Relaxed structures from a DFT study of the ligand transfer F* + Al(CH3)3 → CH3* + AlF(CH3)2, which hands CH3 to the added Hf atom (originally bonded to 6 F) on HfF4(100) with one added HfF4 unit

They can include metastable forms and reference structures, such as a clean host or a free molecule. Learned potentials proposed many of the starting structures, and made any amorphous part.

A slab (AlC3F132H9Hf33), relaxed in r2SCAN+rVV10 with the first 54 atoms held:
178
Lattice="12.5099 0 0 -3.1301 12.1119 0 0 0 32.5" pbc="T T F"
F 6.862 3.337 6
F -0.847 4.198 6.009
F -0.958 9.393 6
F 3.844 10.254 6.009
F 12.185 1.041 6.611
F 3.534 3.062 6.595
F 4.365 7.097 6.611
F 8.224 9.118 6.595
F 9.27 5.714 6.898
F 1.45 11.769 6.898
F 7.005 0.626 7.086
F -0.815 6.682 7.086
F 9.272 3.13 7.294
F 1.452 9.186 7.294
Hf 7.364 2.529 7.61
Hf 10.753 4.718 7.566
Hf -0.456 8.585 7.61
Hf 2.933 10.774 7.566
F 1.586 2.205 8.095
F 6.276 8.261 8.095
F 4.196 5.037 8.199
F 8.885 11.093 8.199
F 5.468 2.561 8.308
F 10.158 8.617 8.308
F 11.482 2.902 8.389
F 3.661 8.958 8.389
Hf -0.117 1.059 8.47
Hf 3.429 3.119 8.461
Hf 4.573 7.115 8.47
Hf 8.118 9.175 8.461
F 7.421 4.031 8.985
F -0.319 5.206 9.028
F -0.399 10.087 8.985
F 4.371 11.262 9.028
F 1.973 4.347 9.243
F 6.662 10.404 9.243
F 10.512 0.708 9.254
F 3.602 1.217 9.28
F 8.157 1.512 9.276
F 6.129 6.044 9.302
F 2.691 6.764 9.254
F 8.292 7.274 9.28
F 0.337 7.568 9.277
F -1.691 12.1 9.302
F 9.638 5.04 9.384
F 1.818 11.096 9.384
F 0.243 1.979 10.409
F 4.248 3.604 10.396
Hf 7.881 5.522 10.368
Hf 1.084 5.927 10.354
F 4.932 8.034 10.41
F 8.938 9.661 10.396
Hf 0.06 11.578 10.368
Hf 5.774 11.983 10.354
F 7.173 0.328 11.429
F 8.669 3.903 11.448
F 6.283 4.597 11.423
F 2.776 5.397 11.433
F -0.668 6.35 11.408
F 5.291 10.258 11.447
F -1.533 10.655 11.394
F 7.456 11.454 11.421
F 4.675 0.403 11.486
F 2.29 0.931 11.507
F 9.443 1.522 11.511
F 0.621 4.199 11.474
F 9.337 6.424 11.546
F 6.973 6.976 11.513
F 1.637 7.567 11.506
F 0.833 9.962 11.452
F -0.007 0.389 12.322
Hf 0.916 2.268 12.337
Hf 4.384 4.422 12.32
Hf 5.611 8.327 12.327
F 7.473 9.138 12.346
Hf 9.078 10.481 12.297
F 2.792 3.081 12.381
F 4.692 6.44 12.357
F 3.615 8.613 12.698
F 9.851 8.62 12.717
F 5.182 2.57 12.752
F 11.433 2.584 12.751
F -0.258 8.127 13.034
F 2.532 10.799 12.995
Hf 5.961 0.697 13.12
Hf 9.421 2.871 13.117
F 10.334 4.76 13.122
Hf 1.624 8.922 13.099
F 7.559 2.053 13.164
Hf 10.662 6.786 13.15
F 4.016 0.486 13.936
F 8.042 4.247 13.929
F 5.656 4.77 13.946
F -0.171 5.763 13.879
F 5.6 9.666 13.923
F -2.083 10.796 13.867
F 9.753 0.942 13.982
F 1.607 1.194 13.988
F 0.949 3.578 14
F 3.156 4.889 14.032
F 6.324 7.273 14.025
F 7.904 10.937 13.977
F 4.453 11.81 13.98
F 8.76 6.606 14.084
F 1.908 7.083 14.057
F 0.327 10.19 14.052
F -1.647 7.584 15.045
F 2.544 9.343 14.999
F 6.051 1.383 15.083
F 10.043 3.167 15.056
Hf 1.402 5.279 15.087
Hf 7.146 5.685 15.091
Hf 6.16 11.308 15.076
Hf -0.676 11.712 15.065
F 7.028 9.686 16.031
F 8.368 0.793 16.131
F 6.675 3.837 16.135
F -0.23 4.356 16.114
F 0.442 6.725 16.129
F 1.146 11.336 16.135
F -2.455 12.098 16.079
F 8.767 5.109 16.23
F 5.395 6.034 16.178
F -1.06 10.007 16.157
F 4.571 10.449 16.184
F 2.815 1.202 16.295
F 2.218 3.814 16.39
F 2.802 6.236 16.388
F 7.548 7.229 16.44
F 7.489 12.078 16.447
F 1.054 8.881 16.936
Hf 2.63 10.193 16.887
Hf 6.934 1.979 16.975
Hf 10.42 4.093 16.974
F 11.294 2.214 17.096
F 10.721 6.11 17.132
Hf -0.881 8.028 17.122
F 4.89 2.309 17.165
F 9.638 8.438 17.332
F 6.317 0.014 17.371
F 8.743 2.904 17.369
F 3.612 8.47 17.515
Hf 12.112 0.467 17.821
Hf 4.185 6.521 17.839
Hf 3.016 2.613 17.881
Hf 7.574 8.745 17.898
F 1.055 2.011 17.97
F 4.106 4.504 17.981
F 8.553 10.568 18.118
F 5.952 7.239 18.384
F 6.083 9.799 18.471
F -0.832 9.557 18.64
F -0.156 7.187 18.653
F 1.837 10.463 18.684
F -1.841 11.799 18.701
F 3.51 0.805 18.809
F 6.807 2.132 18.849
F 10.639 4.098 18.834
F 11.251 0.811 19.454
F 3.324 6.555 19.501
F 2.696 3.18 19.645
F 8.204 8.097 19.553
Hf -0.14 11.113 19.737
H 3.924 9.93 20.183
F 0.636 9.533 20.844
F 1.423 11.787 20.945
C 3.714 9.704 21.231
H -2.367 10.894 21.313
H 1.369 0.434 21.386
H 3.825 8.622 21.355
C -1.453 11.493 21.417
H 4.516 10.166 21.815
Al 1.97 10.284 21.847
H -1.022 11.295 22.398
C 1.42 10.393 23.703
H 0.419 9.988 23.874
H 1.409 11.426 24.063
H 2.102 9.84 24.355

A slab (AlC3F132H9Hf33), relaxed in r2SCAN+rVV10 with the first 54 atoms held:
178
Lattice="12.5099 0 0 -3.1301 12.1119 0 0 0 32.5" pbc="T T F"
F 6.862 3.337 6
F -0.847 4.198 6.009
F -0.958 9.393 6
F 3.844 10.254 6.009
F 12.185 1.041 6.611
F 3.534 3.062 6.595
F 4.365 7.097 6.611
F 8.224 9.118 6.595
F 9.27 5.714 6.898
F 1.45 11.769 6.898
F 7.005 0.626 7.086
F -0.815 6.682 7.086
F 9.272 3.13 7.294
F 1.452 9.186 7.294
Hf 7.364 2.529 7.61
Hf 10.753 4.718 7.566
Hf -0.456 8.585 7.61
Hf 2.933 10.774 7.566
F 1.586 2.205 8.095
F 6.276 8.261 8.095
F 4.196 5.037 8.199
F 8.885 11.093 8.199
F 5.468 2.561 8.308
F 10.158 8.617 8.308
F 11.482 2.902 8.389
F 3.661 8.958 8.389
Hf -0.117 1.059 8.47
Hf 3.429 3.119 8.461
Hf 4.573 7.115 8.47
Hf 8.118 9.175 8.461
F 7.421 4.031 8.985
F -0.319 5.206 9.028
F -0.399 10.087 8.985
F 4.371 11.262 9.028
F 1.973 4.347 9.243
F 6.662 10.404 9.243
F 10.512 0.708 9.254
F 3.602 1.217 9.28
F 8.157 1.512 9.276
F 6.129 6.044 9.302
F 2.691 6.764 9.254
F 8.292 7.274 9.28
F 0.337 7.568 9.277
F -1.691 12.1 9.302
F 9.638 5.04 9.384
F 1.818 11.096 9.384
F 0.243 1.979 10.409
F 4.248 3.604 10.396
Hf 7.881 5.522 10.368
Hf 1.084 5.927 10.354
F 4.932 8.034 10.41
F 8.938 9.661 10.396
Hf 0.06 11.578 10.368
Hf 5.774 11.983 10.354
F 7.173 0.33 11.421
F 6.291 4.591 11.42
F 2.772 5.389 11.429
F -0.666 6.386 11.402
F 0.845 9.922 11.393
F 5.283 10.255 11.449
F -1.525 10.655 11.41
F 7.447 11.444 11.422
F 4.658 0.394 11.502
F 2.285 0.932 11.512
F 9.454 1.52 11.513
F 8.684 3.913 11.459
F 0.61 4.202 11.472
F 9.351 6.426 11.523
F 6.977 6.973 11.518
F 1.628 7.551 11.534
F -0.02 0.391 12.299
Hf 0.914 2.268 12.338
Hf 4.389 4.42 12.317
F 4.697 6.432 12.332
Hf 5.609 8.327 12.331
F 7.473 9.131 12.348
Hf 9.07 10.482 12.3
F 2.796 3.076 12.391
F 5.196 2.571 12.733
F 3.616 8.592 12.735
F 9.859 8.625 12.732
F 11.436 2.584 12.767
F 2.58 10.796 12.922
Hf 5.971 0.7 13.121
F 7.564 2.046 13.133
Hf 9.422 2.865 13.128
Hf 10.656 6.777 13.134
F -0.264 8.152 13.127
Hf 1.62 8.948 13.079
F 10.337 4.76 13.155
F -0.12 5.77 13.811
F 8.036 4.22 13.94
F 5.655 4.766 13.947
F 5.594 9.68 13.927
F 0.335 10.347 13.856
F -2.138 10.83 13.886
F 4.072 0.544 13.99
F 9.727 0.933 13.996
F 1.569 1.166 13.997
F 0.966 3.574 13.997
F 3.152 4.925 14.015
F 8.691 6.606 13.997
F 6.285 7.281 14.034
F 7.879 10.927 13.973
F 4.436 11.816 14.023
F 1.911 7.145 14.108
F 2.472 9.456 15.003
Hf -0.666 11.706 15.049
F 6.115 1.425 15.085
F 10.033 3.138 15.067
Hf 1.401 5.301 15.066
Hf 7.155 5.691 15.082
F -1.724 7.39 15.063
Hf 6.155 11.302 15.101
F -0.966 9.775 15.844
F -0.263 4.368 16.055
F 6.991 9.683 16.065
F 8.397 0.75 16.226
F 2.829 1.28 16.185
F 6.716 3.878 16.168
F 8.839 5.149 16.171
F 5.395 6.058 16.164
F 0.419 6.702 16.161
F 4.53 10.44 16.203
F 1.045 11.298 16.202
F -2.279 11.886 16.312
F 2.19 3.858 16.37
F 2.801 6.273 16.385
F 7.558 7.224 16.437
F 7.592 12.064 16.388
Hf 2.593 10.188 16.923
Hf 6.942 1.989 16.98
Hf 10.435 4.09 16.981
F 1.112 8.81 16.974
F 11.317 2.204 17.09
F 4.918 2.367 17.125
Hf -0.902 8.044 17.081
F 10.754 6.1 17.268
F 9.63 8.471 17.277
F 6.248 0.012 17.373
F 8.74 2.933 17.371
F 3.614 8.506 17.573
Hf 3.017 2.633 17.833
Hf 4.19 6.527 17.829
Hf 12.101 0.455 17.889
F 1.075 1.923 17.913
Hf 7.577 8.729 17.912
F 4.138 4.523 17.96
F 8.548 10.551 18.149
F -0.824 9.841 18.295
F 5.963 7.233 18.383
F 6.097 9.774 18.53
F 3.524 0.898 18.718
F 1.669 10.48 18.731
F 10.668 4.036 18.841
F -0.273 7.442 18.762
F 6.816 2.096 18.855
F -2.007 11.853 19.116
F 11.024 0.803 19.382
F 2.516 3.33 19.508
F 3.325 6.564 19.49
F 8.256 8.041 19.531
Hf -0.154 11.097 19.749
H 5.124 2.512 20.636
H -0.018 8.722 20.995
H -1.701 9.215 21.03
F 1.469 11.609 20.956
F 2.442 0.454 21.146
C -0.679 9.579 21.191
C 4.728 2.486 21.654
H 3.995 3.292 21.742
Al 3.957 0.768 22.113
H -0.571 9.856 22.24
H 5.56 2.735 22.319
C 3.782 0.027 23.894
H -0.206 11.472 24.002
H 1.54 11.563 24.174
H 3.673 0.814 24.645
